First-principles data

Crystal & Method & Remark & Result & observed \\
\hline
SrZr0.5Sn0.5O3/LaSc0.25Y0.75O3 heterostructure, pseudomorphic on BaSnO3(001) & a dielectric-dependent hybrid + SOC & this method failed a lab check: barrier for electrons & electron barrier from the first layer into the second 0.747 eV & - \\
Al0.0625Ga0.9375As0.5625Sb0.4375/In0.5Al0.5As0.9375Sb0.0625 heterostructure, pseudomorphic on InP(001) & HSE06 + SOC & - & electron barrier from the first layer into the second 0.00216 eV; hole barrier from the first layer into the second 0.500 eV; calculated first layer's gap 0.764 eV; calculated second layer's gap 1.27 eV & - \\
GaSb/AlSb heterostructure, pseudomorphic on In0.75Ga0.25As(001) & HSE06 + SOC & - & electron barrier from the first layer into the second 0.0895 eV; hole barrier from the first layer into the second 0.458 eV; calculated first layer's gap 0.690 eV; calculated second layer's gap 1.24 eV & the interface of GaSb with AlSb: conduction band offset = 0.5 eV (AlSb's edge is the higher, superlattice), valence band offset = 0.4 eV (in size) \\
In0.625Ga0.375As/InAs0.4375P0.5625 heterostructure, pseudomorphic on InP(001) & HSE06 + SOC & - & electron barrier from the first layer into the second 0.171 eV; hole barrier from the first layer into the second 0.189 eV; calculated first layer's gap 0.536 eV; calculated second layer's gap 0.896 eV & - \\
ZnS0.5625Se0.4375/Zn0.5Mg0.5S heterostructure, pseudomorphic on GaAs(001) & HSE06 + SOC & - & electron barrier from the first layer into the second 0.294 eV; hole barrier from the first layer into the second 0.784 eV; calculated first layer's gap 2.62 eV; calculated second layer's gap 3.70 eV & - \\
In0.1875Ga0.8125As0.5625Sb0.4375/In0.875Al0.125As0.1875P0.8125 heterostructure, pseudomorphic on InP(001) & HSE06 + SOC & - & electron barrier from the first layer into the second 0.0550 eV; hole barrier from the first layer into the second 0.776 eV; calculated first layer's gap 0.576 eV; calculated second layer's gap 1.41 eV & - \\
Si/Si0.8125Ge0.1875 heterostructure, pseudomorphic on Si0.6875Ge0.3125(001) & HSE06 + SOC & - & electron barrier from the first layer into the second 0.145 eV; hole barrier from the first layer into the second -0.0931 eV; calculated first layer's gap 0.918 eV; calculated second layer's gap 0.969 eV & - \\
In0.5Ga0.5P/AlAs on In0.5Ga0.5P(001) & HSE06 + SOC & - & electron barrier from the first layer into the second -0.0355 eV; hole barrier from the first layer into the second 0.0843 eV; calculated first layer's gap 1.94 eV; calculated second layer's gap 1.98 eV & - \\
Al0.5625Ga0.4375As0.0625P0.9375/Al0.625Ga0.375As heterostructure, pseudomorphic on GaAs(001) & HSE06 + SOC & - & electron barrier from the first layer into the second 0.391 eV; hole barrier from the first layer into the second -0.250 eV; calculated first layer's gap 1.81 eV; calculated second layer's gap 1.95 eV & - \\
Sr0.5Ca0.5ZrO3/KNbO3 heterostructure, pseudomorphic on KNbO3(001) & a dielectric-dependent hybrid + SOC & this method failed a lab check: barrier for electrons & electron barrier from the first layer into the second -2.57 eV & - \\
In0.6875Al0.0625Ga0.25As/In0.5Al0.25Ga0.25As heterostructure, pseudomorphic on InP(001) & HSE06 + SOC & - & electron barrier from the first layer into the second 0.259 eV; hole barrier from the first layer into the second 0.166 eV; calculated first layer's gap 0.578 eV; calculated second layer's gap 1.00 eV & - \\
In0.3125Al0.625Ga0.0625P0.625Sb0.375/InP on InP(001) & HSE06 + SOC & - & electron barrier from the first layer into the second -0.501 eV; hole barrier from the first layer into the second 0.366 eV; calculated first layer's gap 1.52 eV; calculated second layer's gap 1.38 eV & - \\
AgNbO3/SrSnO3 heterostructure, pseudomorphic on AgNbO3(001) & a dielectric-dependent hybrid + SOC & this method failed a lab check: barrier for electrons & electron barrier from the first layer into the second 0.929 eV & - \\
Zn0.375Cd0.625Se/Cd0.6875Mg0.3125S0.3125Se0.6875 on GaSb(001) & HSE06 + SOC & - & electron barrier from the first layer into the second 0.186 eV; hole barrier from the first layer into the second 0.362 eV; calculated first layer's gap 1.49 eV; calculated second layer's gap 2.03 eV & - \\
BaTiO3/Ba0.5Sr0.5TiO3 heterostructure, pseudomorphic on Ba0.5Sr0.5TiO3(001) & a dielectric-dependent hybrid + SOC & this method failed a lab check: barrier for electrons & electron barrier from the first layer into the second 0.0825 eV & - \\
ZnTe/Hg0.3125Mg0.6875Se heterostructure, pseudomorphic on ZnTe(001) & HSE06 + SOC & - & electron barrier from the first layer into the second -1.06 eV; hole barrier from the first layer into the second 0.936 eV; calculated first layer's gap 1.99 eV; calculated second layer's gap 1.86 eV & - \\
In0.25Al0.125Ga0.625As/Al0.875Ga0.125As on GaAs(001) & HSE06 + SOC & - & electron barrier from the first layer into the second 0.279 eV; hole barrier from the first layer into the second 0.530 eV; calculated first layer's gap 1.16 eV; calculated second layer's gap 1.96 eV & - \\
Zn0.3125Cd0.125Mg0.5625S0.4375Se0.5625/CdS0.75Se0.125Te0.125 heterostructure, pseudomorphic on InP(001) & HSE06 + SOC & - & electron barrier from the first layer into the second -0.882 eV; hole barrier from the first layer into the second -0.501 eV; calculated first layer's gap 2.92 eV; calculated second layer's gap 1.54 eV & - \\
AlP0.8125Sb0.1875/AlP heterostructure, pseudomorphic on AlP0.8125Sb0.1875(001) & HSE06 + SOC & - & electron barrier from the first layer into the second -0.131 eV; hole barrier from the first layer into the second 0.538 eV; calculated first layer's gap 1.59 eV; calculated second layer's gap 1.99 eV & - \\
In0.6875Ga0.3125As0.4375P0.5625/In0.4375Al0.1875Ga0.375As0.375P0.625 heterostructure, pseudomorphic on InP(001) & HSE06 + SOC & - & electron barrier from the first layer into the second 0.320 eV; hole barrier from the first layer into the second 0.0365 eV; calculated first layer's gap 0.994 eV; calculated second layer's gap 1.35 eV & - \\
Zn0.375Mg0.625S/ZnS0.6875Te0.3125 heterostructure, pseudomorphic on ZnS0.6875Te0.3125(001) & HSE06 + SOC & - & electron barrier from the first layer into the second -0.274 eV; hole barrier from the first layer into the second -1.59 eV; calculated first layer's gap 3.92 eV; calculated second layer's gap 2.06 eV & - \\
Al0.6875Ga0.3125As0.75P0.25/AlAs0.625P0.375 on GaAs(110) & HSE06 + SOC & - & electron barrier from the first layer into the second -0.207 eV; hole barrier from the first layer into the second 0.231 eV; calculated first layer's gap 1.96 eV; calculated second layer's gap 1.99 eV & - \\
Ge/Si0.21875Ge0.78125 heterostructure, pseudomorphic on Si0.21875Ge0.78125(001) & HSE06 + SOC & - & electron barrier from the first layer into the second -0.000307 eV; hole barrier from the first layer into the second 0.225 eV; calculated first layer's gap 0.708 eV; calculated second layer's gap 0.933 eV & - \\
Si0.59375Ge0.40625/Si0.875Ge0.125 on Ge(001) & HSE06 + SOC & - & electron barrier from the first layer into the second -0.244 eV; hole barrier from the first layer into the second 0.124 eV; calculated first layer's gap 0.614 eV; calculated second layer's gap 0.494 eV & - \\
AlAs0.5625Sb0.4375/GaAs0.5Sb0.5 heterostructure, pseudomorphic on GaAs0.5Sb0.5(001) & HSE06 + SOC & - & electron barrier from the first layer into the second -0.306 eV; hole barrier from the first layer into the second -0.494 eV; calculated first layer's gap 1.55 eV; calculated second layer's gap 0.754 eV & - \\
GaAs/In0.375Ga0.625As0.25P0.75 heterostructure, pseudomorphic on GaAs(001) & HSE06 + SOC & - & electron barrier from the first layer into the second 0.0890 eV; hole barrier from the first layer into the second 0.304 eV; calculated first layer's gap 1.30 eV; calculated second layer's gap 1.70 eV & - \\
Si0.03125Ge0.96875/ZnSe0.9375Te0.0625 heterostructure, pseudomorphic on GaAs(110) & HSE06 + SOC & this method failed a lab check: barrier for electrons & electron barrier from the first layer into the second 0.0698 eV & - \\
In0.5Ga0.5P/In0.25Al0.75As0.5P0.5 heterostructure, pseudomorphic on GaAs(001) & HSE06 + SOC & - & electron barrier from the first layer into the second -0.0378 eV; hole barrier from the first layer into the second 0.136 eV; calculated first layer's gap 1.94 eV; calculated second layer's gap 2.04 eV & - \\
β-Al1.25Ga0.75O3/β-Ga2O3 heterostructure, pseudomorphic on β-AlIn0.25Ga0.75O3(010) & a dielectric-dependent hybrid + SOC & - & electron barrier from the first layer into the second -1.28 eV; calculated first layer's gap 6.47 eV; calculated second layer's gap 5.11 eV & - \\
InAs/AlSb heterostructure, pseudomorphic on InAs(110) & HSE06 + SOC & - & electron barrier from the first layer into the second 1.34 eV; hole barrier from the first layer into the second -0.277 eV; calculated first layer's gap 0.300 eV; calculated second layer's gap 1.36 eV & the interface of AlSb with InAs: conduction band offset = 1.35 eV (in size), valence band offset = 0.13 eV (AlSb's edge is the higher, (001) face) \\
ZnO/Mg0.25Zn0.75O heterostructure, pseudomorphic on GaN(0001) & HSE06 + SOC & - & electron barrier from the first layer into the second 0.338 eV; calculated first layer's gap 2.46 eV; calculated second layer's gap 3.02 eV & - \\
CdS/Zn0.75Cd0.25S0.5Te0.5 on InP(110) & HSE06 + SOC & - & electron barrier from the first layer into the second 0.677 eV; hole barrier from the first layer into the second -0.952 eV; calculated first layer's gap 2.09 eV; calculated second layer's gap 1.81 eV & - \\